First-principles data

| Formula | Symmetry | Case | Functional | Remark | Vacuum work function [eV] |
|---|---|---|---|---|---|
| Au₂Zn₂In | I4/mmm, #139 | (101) face, 10.7 Å thick film | BEEF-vdW | - | 4.42 |
| CuAl₅ | P4/mmm, #123 | (101) face, 13.6 Å thick film | LDA | - | 4.06 |
| La₂IrRhB₂N₂ | P4̄m2, #115 | (001) face, 22.5 Å thick film | r2SCAN | - | 1.83 |
| ScZrRuIn | P4mm | (110) surface, 11.4 Å film | r²SCAN+SOC | - | 4.15 |
| Y2ScAu | Imm2 | (100) surface, 10.7 Å film | PBEsol | - | 3.23 |
| Ti3PN | Cmcm | (110) surface, 12.1 Å film | HSE06 | - | 3.79 |
| AuAgIn | I4mm, #107 | (110) face, 6.7 Å thick film | HSE06 | doubtful | 4.23 |
| TiFeCuAl | F4̄3m, #216 | (110) face, 8.3 Å thick film | PBEsol | doubtful | 4.43 |
| PdCo₂NiGe₂ | P3m1, #156 | (112̄0) face, 8.0 Å thick film | r2SCAN | doubtful | 4.75 |
| TaNb₂W₈ | C2/m, #12 | (110) face, 9.3 Å thick film | SOGGA | - | 3.95 |
| Au₅Ag₄Zn | P4/mmm, #123 | (110) face, 8.1 Å thick film | r²SCAN+SOC | - | 4.50 |
| GeSiCSn | Pmm2, #25 | (010) face, 16.9 Å thick film | BEEF-vdW | - | 4.67 |